Computed values

Q: What does r2SCAN ΔSCF on r2SCAN+rVV10 geometries give for a surface Hf atom (bonded to 6 O and H; 1.4 Å below the adsorbate-free surface's top heavy atom; one of 3 alike) beside intact adsorbed Si2H6 on clean (-111)-oriented monoclinic HfO2 surface (adsorbed at an areal density of 0.76/nm²) (remark: its lab check passed, but had no case like this; its calibration, in a metal, may not carry over; at best metastable, as a reacted form is lower; less sure for a transition metal in a compound)?
A: The core-level Hf 4f7/2 binding energy (from the vacuum level of the adsorbate-free surface, calibrated to one measured line) is 21.57 eV.

Q: What does ωB97M-V/C-PCM//B3LYP-D4 give for H3O⁺-mediated hydrolysis of the Si–O bond of SiH3-OH in water (3 additional explicit water molecules, 1 M etchant, associative mechanism) (remark: this method missed its lab check; probably too high, as the hydronium must stay beside the bond)?
A: The Gibbs energy of the reactant complex relative to the separated reactants (25 °C) is 25.9 kJ/mol, the Gibbs energy of the intermediate relative to the separated reactants (adduct, 25 °C) is 41.0 kJ/mol and the Gibbs energy of the product complex relative to the separated reactants (25 °C) is 26.3 kJ/mol.

Task: estimate the PW6B95-D3(BJ)//ωB97X-D3(BJ) result for Nb(CH3)3Cl2 + OH → Nb(CH2)(CH3)2Cl2 + H2O (abstraction, gas phase) (remark: the same calculation in ωB97M-V missed its lab check on activation energies).
Answer: activation enthalpy at 298 K (from separated reactants, doublet path) -15.1 kJ/mol

Q: What does harmonic transition-state theory on RPBE//rev-vdW-DF2 give for the reaction Ir(EtCp)(cod)* → Ir(cyclo[CH2CH2CHCHCH2CHCHCH])(EtCp)* + H* on Ir(100) (cod: 1,5-cyclooctadiene) (remark: an adsorbate's ring lies on the surface, and has nearly left its metal)?
A: The log10 of the backward rate constant in s⁻¹ (300 °C, per site at unit coverages) is -6.3.

Q: What does rev-vdW-DF2 give for an ordered monolayer of the thiol C12H23F3S (R-SH → RS* + ½ H2, R = 12,12,12-trifluorododecyl) on bare (110) surface of NiAl (packing density 4.33 molecules/nm², 1 per supercell) (remark: this kind of calculation missed its lab check; such changes were mostly too negative)?
A: The change in work function on coating is -0.22 eV.

Task: estimate the r2SCAN+rVV10//rev-vdW-DF2 result for CCCHC(CF2)O(ads) → CCCHC(CF)O(ads) + F(ads) on Al/Cu-terminated θ-CuAl2(101) (remark: not checked against measurements).
Answer: reaction energy (each species adsorbed separately) -1.96 eV

Task: estimate the r2SCAN result for a pair of substitutional manganese (replacing ruthenium) and interstitial carbon atoms in hexagonal Ru (ruthenium) [No. 194] (1.97 Å pair in a 96-site cell, 4 host atoms common to both first shells, C–Ru coordination number 5).
Answer: change in the relaxation volume on pairing -0.9 Å³, largest displacement of a host atom 0.11 Å, Bader charge of Mn 0.76 e, shortest Mn-Ru distance 2.55 Å, displacement of Mn off the lattice site 0.13 Å and Bader charge of C -0.92 e

Q: What does r2SCAN+rVV10 give for single Nb atom on unsupported 1H-phase WSe2 monolayer with a pore left by removing one W and its full shell of six Se (where the atom settles on the sheet) (remark: this method missed its lab check)?
A: The distance from the sheet's mid-plane is 0.56 Å.

Q: What does HSE06 give for a ruthenium substitutional on gallium in zinc-blende gallium phosphide (charge -1, spin 1, about C3v symmetry, nucleus: P with 4 Ga at 2.35 to 2.37 Å, 5.95 Å from the atom with the most spin, mean of 6 alike) (remark: the ground state is unsure)?
A: The net spin on the atom (in its Voronoi cell) is 0.021 electrons, the net s spin on the atom (in its PAW sphere) is 0.004 electrons and the net p spin on the atom (in its PAW sphere) is 0.010 electrons.

Q: What does HSE06 ΔSCF on r2SCAN+rVV10 geometries give for a surface C atom (bonded to 3 H, and to O of the adsorbate; 0.1 Å above the adsorbate-free surface's top heavy atom) beside reacted atomic O (turned into CH3O (with CH3 from the slab, on Si)) on amorphous SiO2 with surface densities of 2.1 OSi(CH3)3 and 2.1 OH per nm² (adsorbed at an areal density of 0.69/nm²) (remark: its lab check passed, but had no case like this; one small patch, and a learned potential made the glass; the surface is metastable, as it has a lower form; other products may be lower)?
A: The core-level C 1s binding energy (from the vacuum level of the adsorbate-free surface, calibrated to one measured line) is 291.28 eV.

Task: estimate the r2SCAN+rVV10 result for Mn_3/GaAs(110) (clean surface) (lowest-energy 2D structure, lying flat) (remark: may include a change of the surface itself).
Answer: shortest Mn-Mn distance within the cluster 2.77 Å, shortest distance to a surface As atom 2.52 Å, net Bader charge on the cluster 1.89 e, net Hirshfeld spin moment on the cluster 4.5 μB and adhesion energy against the free cluster frozen in this shape (positive if bound) 5.90 eV

Task: estimate the ωB97M-V//ωB97X-D3(BJ) result for the gas-phase dissociative electron attachment e⁻ + SbMe2(NiPr2) → SbMe2⁻ + NiPr2 (remark: not checked against measurements).
Answer: thermochemical threshold energy at 0 K 1.35 eV

Q: What does RPBE//rev-vdW-DF2 give for TiCpCl3 adsorbed on Si-terminated C54-TiSi2(111) precovered with 3.7 N(CH3)2 per nm² (1.36 nm² cell) (remark: the same calculation in rev-vdW-DF2 missed its lab check on clean surfaces)?
A: The adsorption energy (negative if bound) is 0.15 eV and the change in adsorption energy from the clean surface (positive if weaker) is -0.21 eV.

Q: What does DD-r2SCAN give for a nitrogen substitutional on oxygen neighboring a hafnium substitutional on yttrium in cubic yttrium oxide (minimum-energy configuration at every charge state) (remark: not checked against measurements)?
A: The relaxation volume (charge -1, Fermi level at the valence band top) is -2.2 Å³ and the relaxation volume (charge -1, Fermi level at the conduction band bottom) is -6.9 Å³.

Q: What does r2SCAN+rVV10//rev-vdW-DF2 give for MoH2Cp2 adsorbed on Mo/Si-terminated tetragonal MoSi2(110) (remark: the same calculation in rev-vdW-DF2 missed its lab check)?
A: The adsorption energy (negative if bound) is -2.84 eV and the formation energy (against Mo(s), CH4(g) and H2(g)) is 10.33 eV.

Task: estimate the r2SCAN result for a Ga atom (bonded to 4 O at 1.81 to 1.86 Å) in amorphous InGaZnO_x (In/Ga/Zn molar ratio 3/2/1) (quenched structure 7, no defects) (remark: such values missed their lab check; a learned potential made the glass; the sign means little, as η is near 1).
Answer: quadrupole coupling C_Q of ⁷¹Ga -9.0 MHz and field-gradient asymmetry η 0.95

Task: estimate the r2SCAN with half a core hole result for an O atom (neighbours Ga at 1.80 Å (which has 4 O), In at 2.09 Å (5 O), In at 2.15 Å (5 O); 3.24 Å from the defect) at an O vacancy (charge +2; the missing O was bonded to 2 Ga and 1 Zn; nearest metals Ga at 1.7 Å, Ga at 2.3 Å, Zn at 2.5 Å, Ga at 3.4 Å and Zn at 3.7 Å) in amorphous InGaZnO_x (In/Ga/Zn molar ratio 2/3/1) (remark: such values missed their lab check; a learned potential made the glass; includes a lasting rearrangement of the glass).
Answer: shift of the onset of the O K-edge absorption (relative to the same atom without the defect) -1.10 eV and shift of the centroid of the O K-edge absorption (relative to the same atom without the defect) -0.13 eV

Q: What does LAK on r2SCAN geometries give for an O atom (bonded to 3 Ga; to 3 Ga and 1 Zn without the defect; 3.09 Å from the defect) at an O vacancy (charge +2; the missing O was bonded to 2 Ga and 1 Zn; nearest metals Zn at 2.2 Å, Ga at 2.4 Å, Ga at 2.9 Å, Zn at 3.3 Å and Ga at 3.3 Å) in amorphous Ga-Zn oxide (Ga:Zn = 5:1) (remark: such values missed their lab check; a learned potential made the glass; includes a lasting rearrangement of the glass)?
A: The quadrupole coupling C_Q of ¹⁷O is 3.97 MHz.

Q: What does r2SCAN with HSE06 band edges give for Sc on Si's site in zinc-blende GeSi [F-43m] (in the growth that favours it most, with chemical potentials relative to the elements of -1.79 eV for Sc and 0 eV for Si) (remark: not checked against measurements)?
A: The formation energy with Fermi level at valence band top (charge -2) is 5.22 eV.

Task: estimate the PBEsol on r2SCAN geometries result for Y on Co's site in CoSi2 [Fm-3m] (remark: not checked against measurements).
Answer: solution energy (against bulk Y and bulk Co) 4.06 eV

Q: What does PBEsol on r2SCAN+rVV10 geometries give for an unsupported 6-cation-layer (010) slab cleaved from ferroelectric o-Hf0.5Zr0.5O2 (Pca21) (bare slab strained biaxially to +3%, with c as the polar axis and Hf planes alternating with Zr planes) (remark: not checked against measurements; it may have no barrier to the lower form; only metastable)?
A: The surface energy (mean of both faces, relative to the equally strained crystal) is 1.64 J/m2, the energy relative to the bulk monoclinic (P21/c) phase without strain is 609.9 meV per cation and the magnitude of the difference between its faces' vacuum levels is 0.00 eV.

Q: What does PBEsol give for the band of the antisymmetric Al-O stretch of OH bonded to three Al (mixed with the bend of OH bonded to Al; motion of the slab's own bonds; 9 modes per cell) on hydroxylated α-Al2O3(0001) slab bearing 5.1 terminal and 5.1 bridged OH per square nanometer of surface (1.4 nm² supercell) (remark: not checked against measurements; rough, from few k-points)?
A: The infrared intensity (per cell, summed over both in-plane directions) is 2100 km/mol.

Q: What does LAK on r2SCAN geometries give for an O atom (bonded to 1 In, 1 Ga and 1 Zn; 2.85 Å from the defect) at an O vacancy (charge 0; the missing O was bonded to 1 In, 1 Ga and 2 Zn; nearest metals Ga at 1.5 Å, Zn at 1.7 Å, Zn at 2.1 Å, In at 2.4 Å and Zn at 3.4 Å) in amorphous InGaZnO_x (In/Ga/Zn molar ratio 4/2/3) (remark: such values missed their lab check; a learned potential made the glass)?
A: The quadrupole coupling C_Q of ¹⁷O is 5.28 MHz.

Task: estimate the r2SCAN result for interstitial H in amorphous SnO2 (charge -1, as a hydroxyl whose O is bonded to Sn at 2.10 Å, Sn at 2.11 Å, with the next O 1.72 Å from H) (remark: a learned potential made the glass; this method's wavenumbers just missed their lab check).
Answer: harmonic O-H stretch wavenumber 3132 cm-1, O-H bond length 0.995 Å and Bader charge of H 0.63 e

Q: What does LAK on r2SCAN geometries give for an O atom (bonded to 1 Ga and 3 Zn; 2.96 Å from the defect) at interstitial H (charge -1; as H on metal; nearest metals Zn at 1.6 Å, Zn at 1.7 Å, Zn at 2.8 Å, Zn at 2.8 Å and Ga at 2.9 Å) in amorphous InGaZnO_x (In/Ga/Zn molar ratio 1/3/6) (remark: such values missed their lab check; a learned potential made the glass; usually not the lowest form at this charge; includes a lasting rearrangement of the glass)?
A: The quadrupole coupling C_Q of ¹⁷O is -1.70 MHz.

Q: What does r2SCAN give for cleavage along the (111) plane of cubic Ni-Ga compound NiGa [No. 221] (complementary Ga- and Ni-terminated surfaces, initial interplanar distance 0.83 Å at the cleavage plane) (remark: not checked against measurements)?
A: The relaxed work of separation (both faces together, in the 1×1 cell) is 3.16 J/m², the rigid work of separation (both faces together, unrelaxed) is 3.67 J/m², the peak traction (in rigid separation) is 21.1 GPa, the opening at the peak traction is 0.55 Å and the rigid work of separation per broken bond is 0.27 eV.

Q: What does r2SCAN give for the interstitial-interstitial H–O complex in cubic Mo (molybdenum) [No. 229] (supercell of 108 sites, pair distance 2.38 Å, 1 shared host neighbour, H with 4 and O with 4 neighbouring Mo)?
A: The change in the relaxation volume on pairing is 0.9 Å³, the largest displacement of a host atom is 0.26 Å, the Bader charge of H is -0.51 e, the shortest H-Mo distance is 1.86 Å, the Bader charge of O is -1.22 e and the shortest O-Mo distance is 1.96 Å.

Q: What does r2SCAN with half a core hole give for an O atom (neighbours Ga at 1.85 Å (which has 4 O), Ga at 1.87 Å (4 O), Zn at 1.90 Å (4 O)) in amorphous InGaZnO_x (In/Ga/Zn molar ratio 1/1/2) (no defects, quench #7, broadening = 1 eV, energy calibrated to expt. ZnO peak) (remark: such values missed their lab check; a learned potential made the glass)?
A: The onset of the O K-edge absorption (where the cross-section reaches 0.25 Mb) is 532.82 eV, the centroid of the O K-edge absorption (over 528 to 548 eV) is 539.01 eV, the peak energy of the O K-edge absorption (1st of 3 peaks) is 537.2 eV, the peak energy of the O K-edge absorption (2nd of 3 peaks) is 542.0 eV and the peak energy of the O K-edge absorption (3rd of 3 peaks) is 545.5 eV.

Task: estimate the DD-PBE0 on HSE06 geometries result for a magnesium substitutional on silicon neighboring a carbon substitutional on nitrogen in beta-silicon nitride (charge 0, spin 1/2, on the N site with 3 Si at a mean 1.73 Å, about C1 symmetry, nucleus: N with 3 Si at 1.71 to 1.72 Å, 2.56 Å from the atom with the most spin).
Answer: isotropic ¹⁴N hyperfine coupling a 3.60 MHz, axial ¹⁴N hyperfine coupling b (A∥ = a + 2b) 2.56 MHz, quadrupole coupling eQVzz/h of ¹⁴N -1.91 MHz and net spin on the atom (in its Voronoi cell) 0.043 electrons

Q: What does HSE06 give for a near-interface Ge dangling bond backed by three Ge, GeO2 on Ge(111) (0.8 Å from interface 2 on the Ge side) (remark: one site in one model)?
A: The net spin moment (charge state -1) is 0.00 μB, the length of the Ge atom's shortest bond, to Ge (charge state -1) is 2.501 Å and the intrinsic atomic orbital (IAO) charge of the Ge atom (charge state -1) is 0.00 e.

Q: What does CCSD(T)//ωB97X-D3(BJ) give for the gas-phase dissociative ionization e⁻ + TeMe(NiPr2) → Te(NiPr2) + CH3⁺ + 2 e⁻ (remark: not checked against measurements)?
A: The thermochemical threshold energy at 0 K is 11.83 eV.

Q: What does r2SCAN give for an O atom (bonded to 1 In and 2 Ga; 3.45 Å from the defect) at an O vacancy (charge +2; the missing O was bonded to 3 Ga; nearest metals Ga at 2.1 Å, Ga at 2.5 Å, Ga at 2.8 Å, Ga at 3.1 Å and Ga at 3.2 Å) in amorphous In-Ga oxide (In:Ga = 1:5) (remark: such values missed their lab check; a learned potential made the glass; the sign means little, as η is near 1)?
A: The quadrupole coupling C_Q of ¹⁷O is 5.31 MHz and the field-gradient asymmetry η is 0.90.